First-principles data

Calculations on the reaction CH3CH(CH3)OH* → CH3C(CH3)OH* + H* on Ir(111) precovered with 1.9 (MeCp) per nm² (1.61 nm² cell) with rev-vdW-DF2 (remark: this method missed its lab check on clean surfaces' barriers) yield an energy barrier for the surface reaction from the adsorbed initial state of 0.72 eV.
With RPBE//rev-vdW-DF2, we obtain for CH3C(O)CHCCCH* dissociation to CH2C(O)CHCCCH* + H* at the (100) surface of rhodium an energy barrier for the surface reaction from the adsorbed initial state of 0.56 eV.